First-principles data

Within r2SCAN, KTiTaO5 in P21/m is found to have an E_f of -3.01 eV atom⁻¹. Sr2MnIrO6 in I4/m was studied in r²SCAN+U, where its E_f equals -2.22 eV atom⁻¹. Si5TeO12 in C2 was studied in r2SCAN, where its E_f equals -2.64 eV atom⁻¹. Within r2SCAN, BaSiO3 in I-4 is found to have an E_f of -3.11 eV atom⁻¹. In the lab, BaSiO3 (P212121) shows a formation enthalpy of -1623.6 kJ/mol (298 K). Within r²SCAN+rVV10, Ca2ThI6 in P21/m is found to have an E_f of -1.61 eV atom⁻¹. Within r²SCAN+rVV10, CuCr2Se4 in #12 is found to have an E_f of -0.64 eV atom⁻¹. Within r2SCAN, LuMg2RuO6 in #146 is found to have an E_f of -2.53 eV atom⁻¹. Within r2SCAN, HgIn(CO3)2 in R-3 is found to have an E_f of -1.28 eV atom⁻¹. Ca3LaBi3 in #161 was studied in PBE, where its E_f equals -0.95 eV atom⁻¹. BaSi6ON8 in Imm2 was studied in r2SCAN, where its E_f equals -1.54 eV atom⁻¹. Li2Mn5Al5 in P4/mmm was studied in r2SCAN, where its E_f equals -0.20 eV atom⁻¹. KGdPt6B2 in P6/mmm was studied in r2SCAN, where its E_f equals -0.54 eV atom⁻¹. CsVN2 in #15 was studied in r²SCAN+rVV10, where its E_f equals -0.86 eV atom⁻¹. Within r2SCAN, BaRh2Sn2 in #139 (non-spin-polarized) is found to have an E_f of -0.66 eV atom⁻¹. Li2ScPS in P-3m1 was studied in r2SCAN, where its E_f equals -1.48 eV atom⁻¹. CsAlSeS in C2/c was studied in HSE06, where its E_f equals -1.40 eV atom⁻¹.